With PBEsol, we obtain for magnesiocoulsonite (MgO4V2) (-0.8% uniaxial strain along [001]) (remark: not the ground state) a lowest zone-centre optic mode frequency (negative when imaginary) of -50.20 cm-1.